Simulation summary

Task: estimate the GGA-PBEsol result for CsCl-type CoSi in Pm-3m.
Answer: volumetric mass density 6.861 g/cm3, nearest-neighbor distance averaged over all atoms 2.392 Å, a-axis lattice constant 2.762 Å and shortest interatomic distance involving Co 2.392 Å
When CoSi (cubic, P213) is measured, the density is 6.65 g/cm³.

Task: estimate the GGA-PBEsol result for Ta3Nb4WC4 in P3m1, trigonal.
Answer: volumetric mass density 11.71 g/cm3, nearest-neighbor distance averaged over all atoms 2.167 Å, a-axis lattice constant 3.097 Å, lattice parameter c 19.56 Å and ⟨d⟩ from the W site to its 3 NNs 2.124 Å

Task: estimate the DFT-LDA result for SrH2 in P42/mnm, tetragonal.
Answer: volumetric mass density 2.665 g/cm3, nearest-neighbor distance averaged over all atoms 2.375 Å, a-axis lattice constant 5.315 Å, lattice parameter c 3.954 Å and ⟨d⟩ from the Sr site to its 6 NNs 2.400 Å
In experiments on SrH2 (orthorhombic, Pnma), the density is 3.26 g/cm³.

Q: What does GGA-PBEsol give for Fe2Co5Cu3 in P3m1, trigonal?
A: The volumetric mass density is 9.206 g/cm3, the nearest-neighbor distance averaged over all atoms is 2.439 Å, the a-axis lattice constant is 2.466 Å, the lattice parameter c is 20.44 Å and the ⟨d⟩ from the Cu site to its 12 NNs is 2.500 Å.

Task: estimate the GGA-PBEsol result for AgPd2AuGe2 in P3m1, trigonal.
Answer: volumetric mass density 11.46 g/cm3, nearest-neighbor distance averaged over all atoms 2.608 Å, a-axis lattice constant 4.332 Å, lattice parameter c 5.914 Å and ⟨d⟩ from the Ge site to its 14 NNs 2.953 Å

Task: estimate the GGA-PBE result for CrTaO4 in Cmcm, orthorhombic.
Answer: volumetric mass density 6.318 g/cm3, nearest-neighbor distance averaged over all atoms 1.880 Å, a-axis lattice constant 5.755 Å, cell length b 8.817 Å, lattice parameter c 6.153 Å and ⟨d⟩ from the Ta site to its 4 NNs 1.877 Å

Task: estimate the r2SCAN+D3(BJ) result for Ti2SeTe3 in P21/m.
Answer: volumetric mass density 5.860 g/cm3, nearest-neighbor distance averaged over all atoms 2.688 Å, a-axis lattice constant 6.441 Å, cell length b 3.698 Å, lattice parameter c 13.44 Å and β (conventional cell) 99.29 degrees

Task: estimate the GGA-PBEsol result for ScLuO3 in P-3m1, trigonal.
Answer: volumetric mass density 7.719 g/cm3, nearest-neighbor distance averaged over all atoms 2.148 Å, a-axis lattice constant 3.454 Å, lattice parameter c 11.16 Å and ⟨d⟩ from the Sc site to its 7 NNs 2.228 Å